monoclinic Cd1 Cl3 H1 in P2₁/m, No. 11 | r²SCAN+rVV10 | theoretical density 3.34 g/cm3 | formation energy ΔE_cp relative to the most competing phases 15 meV per atom | cohesive energy 2.62 eV/atom
ZrPdAs in Pmmn | DFT-r2SCAN | theoretical density 8.75 g/cm3 | formation energy ΔE_cp relative to the most competing phases 37 meV per atom | cohesive energy 5.21 eV/atom | total density of states (TDOS) at E_F 0.37 per eV per atom
tetragonal Ge1 In1 Pt2 Sr1 in P4/nmm, No. 129 | DFT-r2SCAN | theoretical density 10.41 g/cm3 | formation energy ΔE_cp relative to the most competing phases -13 meV per atom | cohesive energy 4.75 eV/atom | total density of states (TDOS) at E_F 0.50 per eV per atom
tetragonal ordered Hg₀.₅Zn₀.₅GeSb₂ in I4̄, No. 82 | r²SCAN+rVV10 | theoretical density 6.32 g/cm3 | formation energy ΔE_cp relative to the most competing phases 61 meV per atom | cohesive energy 2.68 eV/atom | total density of states (TDOS) at E_F 0.00 per eV per atom
triclinic Al3 N5 Sr3 in P1̄, No. 2 | DFT-r2SCAN | theoretical density 4.27 g/cm3 | formation energy ΔE_cp relative to the most competing phases -3 meV per atom | cohesive energy 4.94 eV/atom
triclinic Ba1 O7 P2 Zn1 in P1̄, No. 2 | DFT-r2SCAN | theoretical density 4.34 g/cm3 | formation energy ΔE_cp relative to the most competing phases -22 meV per atom | cohesive energy 5.37 eV/atom
half-Heusler TiNiSb | r²SCAN+rVV10 | theoretical density 7.42 g/cm3 | formation energy ΔE_cp relative to the most competing phases 47 meV per atom | cohesive energy 4.77 eV/atom | total density of states (TDOS) at E_F 0.74 per eV per atom
monoclinic C1 O7 Rh8 Sc24 in P2/m, No. 10, spin polarisation off | DFT-r2SCAN | theoretical density 5.21 g/cm3 | cohesive energy 5.76 eV/atom | total density of states (TDOS) at E_F 0.667 per eV per atom
monoclinic Ag2 Cd1 Ge1 Se2 Te2 in C2, No. 5 | r²SCAN+rVV10 | theoretical density 5.92 g/cm3 | formation energy ΔE_cp relative to the most competing phases 34 meV per atom | cohesive energy 3.01 eV/atom
RbSn3 in P63/mmc | r²SCAN+rVV10 | theoretical density 5.25 g/cm3 | formation energy ΔE_cp relative to the most competing phases 69 meV per atom | cohesive energy 2.97 eV/atom | total density of states (TDOS) at E_F 0.35 per eV per atom
tetragonal Sn1 Te4 Y5 in I4/m, No. 87 | DFT-r2SCAN | theoretical density 6.02 g/cm3 | formation energy ΔE_cp relative to the most competing phases 4 meV per atom | cohesive energy 4.76 eV/atom | total density of states (TDOS) at E_F 0.45 per eV per atom
monoclinic Ge1 Li1 Sb1 Se3 in P2₁/c, No. 14 | r²SCAN+rVV10 | theoretical density 5.17 g/cm3 | formation energy ΔE_cp relative to the most competing phases 38 meV per atom | cohesive energy 3.30 eV/atom
tetragonal Be4 Cd3 P16 Sn8 W1 in I4̄, No. 82 | DFT-r2SCAN | theoretical density 4.65 g/cm3 | formation energy ΔE_cp relative to the most competing phases 114 meV per atom | cohesive energy 3.48 eV/atom | total density of states (TDOS) at E_F 0.05 per eV per atom
orthorhombic Ca1 O6 Pt3 in Cmmm, No. 65 | DFT-r2SCAN | theoretical density 10.08 g/cm3 | formation energy ΔE_cp relative to the most competing phases -37 meV per atom | cohesive energy 4.86 eV/atom
ZrCuSiAs-type LaZnAsO | DFT-r2SCAN | theoretical density 6.44 g/cm3 | formation energy ΔE_cp relative to the most competing phases -132 meV per atom | cohesive energy 4.86 eV/atom
K2NiF4-type Ba₂RuO₄ in I4/mmm, No. 139 | DFT-r2SCAN | theoretical density 6.81 g/cm3 | formation energy ΔE_cp relative to the most competing phases -8 meV per atom | cohesive energy 5.40 eV/atom | total density of states (TDOS) at E_F 0.29 per eV per atom
wolframite-type NiMoO₄ | DFT-r2SCAN | theoretical density 5.77 g/cm3 | cohesive energy 5.45 eV/atom
tetragonal As1 Se3 Y4 in I4/mmm, No. 139 | r²SCAN+rVV10 | theoretical density 5.81 g/cm3 | formation energy ΔE_cp relative to the most competing phases 2 meV per atom | cohesive energy 5.60 eV/atom | total density of states (TDOS) at E_F 0.40 per eV per atom
orthorhombic C1 Tl1 Zr3 in Cmcm, No. 63 | DFT-r2SCAN | theoretical density 8.45 g/cm3 | formation energy ΔE_cp relative to the most competing phases -2 meV per atom | cohesive energy 5.96 eV/atom | total density of states (TDOS) at E_F 0.60 per eV per atom
delta-Sb₂Te | r²SCAN+rVV10 | theoretical density 6.43 g/cm3 | formation energy ΔE_cp relative to the most competing phases 5 meV per atom | cohesive energy 2.74 eV/atom | total density of states (TDOS) at E_F 0.05 per eV per atom
Sr2ScNbO6 in P21/c | DFT-r2SCAN | theoretical density 5.19 g/cm3 | cohesive energy 6.53 eV/atom
monoclinic C4 Hf1 Nb3 in C2/m, No. 12 | DFT-r2SCAN | theoretical density 9.10 g/cm3 | formation energy ΔE_cp relative to the most competing phases 3 meV per atom | cohesive energy 7.77 eV/atom | total density of states (TDOS) at E_F 0.34 per eV per atom
tetragonal Au6 Cu5 in I4/mmm, No. 139 | DFT-r2SCAN | theoretical density 15.27 g/cm3 | formation energy ΔE_cp relative to the most competing phases 0 meV per atom | cohesive energy 3.69 eV/atom | total density of states (TDOS) at E_F 0.28 per eV per atom
triclinic Ni1 O48 Rh8 Sr7 Te8 in P1, No. 1 | DFT-r2SCAN | theoretical density 5.42 g/cm3 | formation energy ΔE_cp relative to the most competing phases 34 meV per atom | cohesive energy 4.51 eV/atom
monoclinic ordered SrHf₀.₈₇₅Zr₀.₁₂₅N₂ in C2/m, No. 12 | r²SCANh | theoretical density 8.24 g/cm3 | formation energy ΔE_cp relative to the most competing phases 13 meV per atom
hexagonal Ca2 Co12 P7 in P6̄, No. 174 | DFT-r2SCAN | theoretical density 6.72 g/cm3 | formation energy ΔE_cp relative to the most competing phases -25 meV per atom | cohesive energy 4.66 eV/atom | total density of states (TDOS) at E_F 0.23 per eV per atom
orthorhombic Mg1 Sn1 Sr1 in Pnma, No. 62 | DFT-r2SCAN | theoretical density 4.31 g/cm3 | formation energy ΔE_cp relative to the most competing phases -76 meV per atom | cohesive energy 2.92 eV/atom | total density of states (TDOS) at E_F 0.02 per eV per atom
trigonal In1 O6 Ru2 in P3̄m1, No. 164 | DFT-r2SCAN | theoretical density 6.32 g/cm3 | formation energy ΔE_cp relative to the most competing phases 78 meV per atom | cohesive energy 4.79 eV/atom | total density of states (TDOS) at E_F 0.31 per eV per atom
monoclinic Ca1 Fe1 Si1 in Pm, No. 6, spin polarisation off | DFT-r2SCAN | theoretical density 3.71 g/cm3 | cohesive energy 4.01 eV/atom | total density of states (TDOS) at E_F 0.568 per eV per atom
BaZrTe3 in Pnma | r²SCAN+rVV10 | theoretical density 6.06 g/cm3 | formation energy ΔE_cp relative to the most competing phases -2 meV per atom | cohesive energy 4.63 eV/atom
Mg2Co5B4 in Pbam | DFT-r2SCAN | theoretical density 6.22 g/cm3 | formation energy ΔE_cp relative to the most competing phases 31 meV per atom | cohesive energy 4.90 eV/atom | total density of states (TDOS) at E_F 0.26 per eV per atom
layered LiMoO₂ in R3̄m, No. 166 | DFT-r2SCAN | theoretical density 6.30 g/cm3 | formation energy ΔE_cp relative to the most competing phases 103 meV per atom | cohesive energy 5.23 eV/atom | total density of states (TDOS) at E_F 0.23 per eV per atom